{"formula": "SbVSe4", "sg": "P-6m2", "xc": "r2SCAN", "remark": "doubtful: it includes the strain energy of another functional's geometry", "enthalpy of formation [eV atom⁻¹]": -0.31}
{"formula": "Pb2ZrNbO6", "sg": "P4/mmm", "case": "(001) plane strained biaxially by -1%", "xc": "r2SCAN", "unit cell dimension a [Å]": 5.755, "lattice constant c [Å]": 4.142, "ρ_calc [g/cm³]": 8.406, "mean NN distance [Å]": 2.191, "shortest O–neighbor distance in the first coordination shell [Å]": 1.989, "longest O bond length in the first coordination shell [Å]": 2.080}
{"formula": "Ca2CuSbO4", "sg": "P4/mmm", "xc": "MACE-MPA-0 (machine-learned potential)", "elastic modulus C44 [GPa]": 11.31, "Poisson's ratio (Voigt–Reuss–Hill average)": 0.324}
{"formula": "KBTe2", "sg": "Cm", "case": "pressurized to 5 GPa", "xc": "PET-OMat-S (machine-learned potential)", "mean atomic volume [Å³ per atom]": 26.2}
{"formula": "InGaAsBi", "sg": "Pmm2", "xc": "PBEsol", "ρ_calc [g/cm³]": 6.521, "mean NN distance [Å]": 2.612, "unit cell dimension a [Å]": 4.325, "b [Å]": 4.403, "lattice constant c [Å]": 6.265, "average Bi-site bond length (4 nearest neighbors) [Å]": 2.780}
{"formula": "MoSSe", "sg": "P-3m1", "case": "(0001) plane strained biaxially by -1.5%", "xc": "HSE06@PBE", "calculated direct band gap [eV]": 2.387}
{"formula": "GaAl5P5N", "sg": "Cm", "xc": "PET-OMat-S (machine-learned potential)", "remark": "without LO-TO splitting", "ω_max(Γ) [cm-1]": 548}
{"formula": "Mn", "sg": "Fm-3m", "xc": "LDA", "electronic DOS in a window of about ±0.2 eV centered on the Fermi energy [states/eV per atom]": 1.439, "average electron speed at the Fermi level [10⁵ m/s]": 4.189}
{"formula": "Sc3InAlN5", "sg": "R3m", "case": "(0001) plane strained biaxially by +3.6%", "xc": "PET-OMat-S (machine-learned potential)", "elastic strain energy [meV per atom]": 38.44, "mean in-plane stress σ∥ (positive = tensile) [GPa]": 14.37}
{"formula": "CoNi4Si10", "sg": "R-3m", "case": "uniaxially strained by -2.25% along [0001]", "xc": "MACE-MPA-0 (machine-learned potential)", "mean atomic volume [Å³ per atom]": 13.2}
{"formula": "TlTaO4", "sg": "Cmc2_1", "xc": "SCAN", "remark": "doubtful: it includes the strain energy of another functional's geometry", "enthalpy of formation [eV atom⁻¹]": -2.08}
{"formula": "Sn2SbCl", "sg": "P-6m2", "xc": "PET-OMAD-S (machine-learned potential)", "polycrystalline shear modulus in the Voigt-Reuss-Hill approximation [GPa]": 10.25, "VRH Young's modulus [GPa]": 28.30, "elastic modulus C11 [GPa]": 49.66, "elastic modulus C12 [GPa]": 32.04, "elastic modulus C13 [GPa]": 36.08, "elastic modulus C33 [GPa]": 47.18}
{"formula": "RbKBrI", "sg": "P4/mmm", "case": "+3.6% biaxial strain in the (001) plane, other dimensions held", "xc": "PBE", "lowest Γ-point phonon frequency excluding acoustic modes (imaginary reported as negative) [cm-1]": 28.55, "average high-frequency dielectric constant": 2.523, "n_avg (long-wavelength limit, mean over directions)": 1.588, "signed birefringence (nε − nω)": 0.006}
{"formula": "C14 TiMn2", "case": "at the lattice parameters of HfMn2", "xc": "PBE", "electronic DOS in a window of about ±0.4 eV centered on the Fermi energy [states/eV per atom]": 1.368}
{"formula": "In3AlSb3As", "sg": "Pmmm", "case": "uniaxially strained by -0.8% along [100]", "xc": "PBEsol", "calculated band gap [eV]": 0.00}
{"formula": "Ga2SeS", "case": "free-standing 2D crystal, strained +1% along both in-plane axes", "xc": "PBE", "conduction band minimum below the vacuum level [eV]": 4.11}